Computed values

1. Sr₂CuGe₂Si [No. 69]: r2SCAN meta-GGA CIE L* 72, CIE 1976 a* coordinate -2, b* value -2, chroma in the CIE L*a*b* colour space 3
2. Y3O [P6322]: r2SCAN meta-GGA plasma frequency ωp 1.64 eV, RMS Fermi velocity 1.71 ×10⁵ m/s, ρλ 33.3 ×10⁻¹⁶ Ω m², minimum plasma energy ħω_p 1.28 eV, maximum plasma frequency 2.20 eV, ρ × λ (best axis) 17.9 ×10⁻¹⁶ Ω m²